First-principles data

We ran DD-PBE0 on HSE06 geometries on Mn on Ge's site in diamond-cubic Ge (Fd-3m) (at the measured lattice, charge -2, spin 5/2, about Td symmetry, nucleus: Mn with 4 Ge at 2.45 to 2.46 Å, part of the defect and with the most spin) (remark: not checked against measurements) and found that its e²Qq/h (⁵⁵Mn) is 0.00 MHz. When the Mn-S pair (MnGa–SN) in gallium nitride (charge 0, spin 5/2, about Cs symmetry, nucleus: Mn with 3 N at 2.02 to 2.03 Å and 1 S at 2.33 Å, part of the defect and with the most spin) is calculated with PBEsol on HSE06 geometries (remark: not checked against measurements), the e²Qq/h (⁵⁵Mn) is 66.0 MHz.